DFT results

[r2SCAN+rVV10] Cr1 F6 Li2 in P4_2/mnm: calculated least direct gap = 0.60 eV
[DFT-r2SCAN] Os1 Si1 Ta1 in F-43m: volume = 17.4 Å³ per atom
[DFT-r2SCAN] B1 N1 U1 in Cmcm: energy given off in reacting with ice = 2.57 eV per molecule
[DFT-PBE] Nb4Co5Sb5 in I-4: density = 8.16 g/cm³, energy above competing phases = -150 meV/atom, cohesive energy = 5.13 eV/atom